## R3m InGaZnO4 with 25% of the Zn atoms replaced by Sc (3.1×10²¹ cm⁻³), non-SOC calculation, crystal with distinct Ga and Zn layers, ordered array of charge-neutral dopants, undoped lattice constants from r2SCAN
HSE06 on r2SCAN geometries results
remark: this method missed its lab check
rigid-band optical mass m*_opt along c of the undoped crystal at matched electron density: 1.05 m_0
optical effective mass normal to c of the undoped host at the same electron density in the rigid-band approximation: 0.532 m_0

## amorphous SiO2 with 4.1 OH per nm², reaction O-H* + WF6 → O-WF5* + HF (first ligand exchange), 1.45 nm² cell
HSE06-D3(BJ)//r2SCAN+rVV10 results
remark: r2SCAN+rVV10 missed its lab check on barriers; one patch of a glass that a learned potential made
barrier height ΔE‡ referenced to the adsorbed reactant state: 0.72 eV
transition-state energy relative to the separated reactants: 0.07 eV
reverse barrier height measured from the adsorbed product state: 0.48 eV
overall ΔE‡ including the desorption step (greatest rise from any state to any that follows it): 0.75 eV

## pseudomorphic Al0.25Ga0.75N/GaN(0001), Al atom (bonded to 4 N at 1.86 to 1.91 Å; 3.8 Å from the defect's centre; 1.6 Å into the Al0.25Ga0.75N from the interface at the Ga face (0001) of GaN) at interstitial H (charge -1; 2.3 Å into the Al0.25Ga0.75N from the interface at the Ga face (0001) of GaN) in a stack
DFT-HSE06 results
remark: one small model of the interface; the alloy is an ordered stand-in
ground-state IAO charge of Al: 1.08 e

## isolated neutral Ba–W atom pair, lowest-lying state found, central collision (b = 0), energy in the centre-of-mass frame
scalar-relativistic LDA results
remark: not checked against measurements
classical turning point at 300 eV: 1.008 Å
classical turning point at 1000 eV: 0.756 Å
classical turning point at 3000 eV: 0.559 Å

## an isolated pair of neutral Ag and In atoms, lowest electronic state found, spin-unrestricted
scalar-relativistic r2SCAN results
⟨S**2⟩ at r = 2.4 Å: 0.00

## 4H-SiC (P63mc) at a substitutional P doping level of 7.6×10²⁰/cm³ (1.56% of Si lattice sites), r2SCAN cell dimensions of the dopant-free crystal, periodic neutral dopants, k site 4-fold coordinated by C, local point group 3m, spin-orbit effects excluded
HSE06 on r2SCAN geometries results
remark: this method missed its lab check; another form is close in energy, and other methods may prefer it
theoretical change in Eg on adding as many electrons to the undoped host in jellium: -0.026 eV
Drude effective mass of the pure host with as many conduction electrons on a homogeneous positive background: 0.408 m_0
unscreened plasma frequency of the undoped host with the same number of electrons in a jellium background: 1.60 eV

## short-circuited Ru(0001)/Hf0.5Zr0.5O2(111)/Ru(0001) capacitor with a polar Pca2_1 film, 6 cation planes thick, ordered alloy, hcp Ru strained to fit the film, abrupt single-domain model, polarization counted from cubic fluorite, with 1/4 O added for each outermost cation at its top interface, polarized toward the top interface, planes counted from the interface that the polarization points away from
r2SCAN+rVV10 results
remark: not checked against measurements
mean QTAIM charge of the cations in cation plane 1: 2.57 e
mean QTAIM charge of the cations in cation plane 2: 2.67 e
mean QTAIM charge of the cations in cation plane 3: 2.67 e
mean QTAIM charge of the cations in cation plane 4: 2.67 e
mean QTAIM charge of the cations in cation plane 5: 2.67 e
mean QTAIM charge of the cations in cation plane 6: 2.58 e

## the reaction AlH(N(CH3)2)2* → AlH(N(CH3)2)* + N(CH3)2* on Al-terminated RuAl(100)
RPBE//rev-vdW-DF2 results
Ea from the adsorbed reactant: 1.29 eV
TS energy vs. gas-phase reactant: -0.67 eV

## hydroxylated monoclinic HfO2(-111) surface (2.3 terminal OH/nm², 2.3 bridging OH/nm²), C atom (bonded to 2 C and N) of intact adsorbed aniline, θ = 0.76 nm⁻²
HSE06 ΔSCF on r2SCAN+rVV10 geometries results
remark: its lab check passed, but had no case like this
binding energy Eb of the carbon 1s level with respect to the vacuum level of the surface without adsorbates (calibrated to one measured line): 291.18 eV

## amorphous In-Ga-Zn oxide (In:Ga:Zn = 3:1:1), O atom (neighbours Zn at 1.91 Å (which has 4 O), Zn at 1.99 Å (4 O), Zn at 2.08 Å (4 O), In at 2.27 Å (6 O); 2.49 Å from the defect) at an O vacancy holding two H (charge +1; as two H on metals; the missing O was bonded to 1 In and 3 Zn; nearest metals Zn at 2.0 Å, Zn at 2.1 Å, In at 2.2 Å, Zn at 2.8 Å and Zn at 3.3 Å)
DFT-r2SCAN results
remark: a learned potential made the glass; the structure isn't a minimum in HSE06; this form is never the stable one in HSE06
s contribution to the local spin moment in the PAW sphere: 0.002 electrons
np↑ − np↓ within the atomic PAW sphere: 0.116 electrons

## H-terminated Si(110) (one H per surface Si atom), etch step (*Si)(*SiH)2SiH + H2O(g) → (*SiH)2SiH(OH) + *SiH (H2O breaking the Si-Si back bond), 1.25 nm² surface cell
r2SCAN+rVV10 results
remark: not checked against measurements
reactant adsorption energy (negative if bound): -0.14 eV
reaction energy ΔEr (product relative to isolated reactants): -0.21 eV

## Ru [P63/mmc], F migration by the interstitial mechanism, in the fastest direction, along [001], under 1 bar of F2, as if the solution stayed dilute and no compound formed
RPBE + harmonic transition-state theory on rescaled r2SCAN geometries and vibrations results
remark: not checked against measurements; reaching this path from the most stable site may cost more
log₁₀[Φ/(atoms m⁻¹ s⁻¹)] at 100 °C: -37.9
log₁₀[Φ/(atoms m⁻¹ s⁻¹)] at 400 °C: -13.1
log₁₀[Φ/(atoms m⁻¹ s⁻¹)] at 800 °C: -1.6

## cubic Sc2O3, substitutional molybdenum on the scandium site (Mo_Sc), Wyckoff 8a site, 6-fold coordinated by O, mean neighbour distance 2.12 Å
DFT-HSE06 results
d_min(Mo–O), q = +3: 1.91 Å
molybdenum displacement from the lattice site in the +3 charge state: 0.00 Å
d_min(Mo–O), q = +2: 1.97 Å
molybdenum displacement from the lattice site in the +2 charge state: 0.00 Å
d_min(Mo–O), q = +1: 2.02 Å
molybdenum displacement from the lattice site in the +1 charge state: 0.00 Å

## the gas-phase ion-pair formation e⁻ + InF3(NCMe) → InF2(NCMe)⁺ + F⁻ + e⁻, NCMe: acetonitrile
B2GP-PLYP-D3(BJ)//ωB97X-D3(BJ) results
remark: not checked against measurements
thermodynamic threshold energy at 0 K: 8.55 eV

## one hafnium atom on an unsupported 1T-phase ZrS2 monolayer with one sulfur vacancy on the upper side, at the saddle point for penetration through the sheet
r2SCAN+rVV10 results
remark: the spin state depends on the k-mesh
Hirshfeld-partitioned spin magnetization on Hf: 0.00 μB
net magnetic moment (spin): 2 μB

## gaseous Ni(NH2)⁺, triplet, cation of: amidonickel
ωB97X-D3(BJ) results
Ni–N separation: 1.785 Å

## nitrided GeO2/Ge(001), N atom (bonded to 3 Ge at 1.84 to 1.89 Å; 0.7 Å into the amorphous GeO2 from the interface) in a stack
DFT-HSE06 results
remark: one small model of the interface
ground-state IAO charge of N: -0.96 e

## amorphous InGaZnO4, Zn atom (bonded to 4 O; 3.97 Å from the defect) at an O vacancy holding one H (charge +1; as H on metal; the missing O was bonded to 2 In, 1 Ga and 1 Zn; nearest metals In at 2.0 Å, Zn at 2.1 Å, Ga at 2.2 Å, In at 2.8 Å and Zn at 3.2 Å)
DFT-r2SCAN results
remark: not checked against measurements; a learned potential made the glass; without the cell's charged background, about 0.2 eV higher per unit of positive charge; with the core hole its sign may differ
Zn 1s XPS binding energy shift (initial-state approximation) referenced to the mean of all Zn sites in the defect-free film: 0.41 eV
defect-induced initial-state shift in the Zn 1s binding energy of the same atom: 0.05 eV

## substitutional Y_Hf defect at the (010) 180° domain wall of Pca2_1 HfO2, with the tetragonal pattern reversed and the polar layers in register, which is locally Pbca, at +1% biaxial strain across the polar axis, charge -1, defect at (0, 0, 0) of the non-polar parent's cell, one defect per 53 Å² of wall, wall moving with oxygen crossing the cation plane
r2SCAN+rVV10 results
remark: not checked against measurements; uncorrected for its images' field, which can attract the wall
activation energy of the single wall step that crosses the defect, taken in the easier direction: 0.937 eV
domain-wall step barrier through the defect, harder direction: 0.966 eV
overall migration barrier of the domain wall past the defect in the easier direction: 0.937 eV
maximum cumulative energy rise as the domain wall passes the defect, harder direction: 0.966 eV

## acid-mediated (H3O⁺) hydrolytic rupture of the Ge–O bond in the oxidized-SiGe model compound GeF3-OSiH3 in water, 3 further explicit waters, etchant at 1 mol/L
r2SCAN-D4/SMD//B3LYP-D4 results
remark: this method missed its lab check
ΔGRC relative to isolated reactants (T = 25 °C): 39.4 kJ/mol
relative Gibbs energy of the post-reaction complex (25 °C, separated reactants as zero): -11.6 kJ/mol

## Zr5CuSn3 [P63/mcm], r2SCAN-relaxed structure
LAK results
Fermi velocity averaged over the Fermi surface: 2.88 ×10⁵ m/s

## amorphous In-Ga-Zn oxide (In:Ga:Zn = 4:2:3), O atom (bonded to 1 In, 1 Ga and 1 Zn at 1.83 to 2.05 Å), defect-free, quenched sample 2
LAK on r2SCAN geometries results
remark: such values missed their lab check; a learned potential made the glass
C_Q(¹⁷O): 3.73 MHz

## m-ZrO2 (-101) slab in vacuum (P21/c, 8 cation layers), H2O uptake: 4 per 35 Å² per face
one-shot HSE06 on r2SCAN+rVV10 orbitals and geometries results
remark: this method missed its lab check; some molecules are loosely bound and turn easily; sensitive to the arrangement of H; the k-mesh can miss a band edge
depth of the bulk valence band maximum below the average of the two surface vacuum levels: 6.99 eV

## β-SiC, substitutional antimony on the carbon site (Sb_C), 1×10²⁰ cm⁻³ of defects in the +1 charge state, neglecting phonon-carrier scattering
PBEsol (partly with r2SCAN force constants) + T-matrix and Boltzmann transport results
remark: the same calculation in r2SCAN missed its lab check on dopants that give free carriers; the defect's scattering is probably a little low; may not be converged in the phonon mesh
lattice thermal conductivity κL at 200 K: 215 W/m-K
lattice thermal conductivity κL at 400 K: 137 W/m-K
lattice thermal conductivity κL at 600 K: 102 W/m-K

## electron-impact polar dissociation of P(SiH3) gas to P⁻ + SiH3⁺
ωB97M-V//ωB97X-D3(BJ) results
remark: not checked against measurements
thermodynamic threshold energy at 0 K: 9.91 eV

## hexagonal La2O3, oxygen-site vacancy (V_O), charge -1, spin 1/2, on the O site with 6 La at a mean 2.73 Å, about C3v symmetry, nucleus: O with 4 La at 2.31 to 2.40 Å, 2.37 Å from the atom with the most spin, mean of 3 alike
DFT-HSE06 results
remark: this charge is never the stable one; the defect's images may have set the spin's place
¹⁷O A-tensor eigenvalue of smallest magnitude: 1.92 MHz
principal component of A(¹⁷O) with the second-largest magnitude: 1.99 MHz
largest-magnitude principal value of the ¹⁷O hyperfine tensor: -7.40 MHz
core contribution to the ¹⁷O Fermi contact term: 2.01 MHz

## Mo [Im-3m], randomly placed interstitial O atoms, 12.0 per 100 lattice sites
LDA on PBEsol geometries results
N(EF): 0.67 states/(eV atom)

## wurtzite GaN with Sc on 4.17% of the cation sites, stress-free, one quasi-random Ga46Sc2N48 cell, uniform polarization reversal through the layered hexagonal structure
DFT-r2SCAN results
remark: the same calculation in r2SCAN+rVV10 missed its lab check; real films switch at far lower fields
Ec (intrinsic, max. path slope, forward): 37.6 MV/cm
ideal coercive field from the steepest point of the switching energy profile, backward: 37.6 MV/cm

## zinc-blende InP [F-43m], Sb on In's site, charge +1, 1 unpaired electron, no free-carrier scattering
r2SCAN + T-matrix and Boltzmann transport results
remark: this method missed its lab check on dopants that give free carriers; the defect's scattering is probably a little low; leaves out scattering by the defect's spin or reorientation
phononic thermal conductivity at 300 K with 1 × 10¹⁷ defects per cubic centimeter: 62.9 W/m-K
lattice thermal conductivity (LTC) with 1 × 10^18 defects/cm^3 at T = 300 K: 55.6 W/m-K
κL at 300 K with 1 × 10¹⁹ defects/cm³: 38.4 W/m-K
lattice thermal conductivity (LTC) with 1 × 10^20 defects/cm^3 at T = 300 K: 20.5 W/m-K
lattice thermal conductivity at 300 K for a defect concentration of 1 × 10²¹ cm⁻³: 7.59 W/m-K

## gas-phase dissociative ionization e⁻ + AlMe3(C2H4) → AlMe3 + C2H4⁺ + 2 e⁻
PBE0-D3(BJ)//ωB97X-D3(BJ) results
remark: not checked against measurements
thermodynamic threshold energy at 0 K: 10.54 eV

## the 180° domain wall on (21-30) in wurtzite CuBr, an IDB* with a kink every 2½ cells, whose step moves those kinks
DFT-PBEsol results
remark: not checked against measurements
domain wall energy per unit area: -9 mJ/m²
Ea for one-step motion of the whole domain wall, per unit area: 45.8 mJ/m²
domain-to-domain polarization change, ΔP: 60.4 μC cm⁻²

## clean (10-10)-oriented slab of wurtzite ZnO, reaction Zn* + 2 HCl(g) + THF(g) → Zn vacancy holding 2 H + ZnCl2(THF)(g) at a top Zn atom (originally bonded to 3 O), 1.34 nm² surface cell
HSE06-D3(BJ)//r2SCAN+rVV10 results
remark: not checked against measurements
ΔE_overall per atom removed: -1.96 eV